Calculated properties

| crystal | space group | system | method | result |
|---|---|---|---|---|
| Hf2Zr4AgAu | P4/mmm | - | r2SCAN | density of states within about 0.4 eV of the Fermi level 0.824 states/eV per atom; energy of mixing from HfZr2Ag and HfZr2Au in the P4/mmm structure -2.868 meV/atom |
| Hf4S3Se3Te2 | No. 1 | point defect Se_S^{×} (site 1 of 3), 24-atom cell | r2SCAN+D3(BJ) | density of states within about 0.4 eV of the Fermi level 0.144 states/eV per atom |
| Nb4S2Se2Ta | No. 12 | point defect Ta_Se^{×}, 27-atom cell | r2SCAN+SOC | density of states within about 0.4 eV of the Fermi level 0.517 states/eV per atom |
| Ag3CaGa2 | No. 191 | point defect Al_Ga, 1 in 12 | MS1 | density of states within about 0.4 eV of the Fermi level 0.369 states/eV per atom |